First-principles data

monoclinic Pb3GeTeSSe2 (space group C2/m, no. 12) was studied in GGA-PBEsol, where its volume per atom equals 27.0 Å3/atom.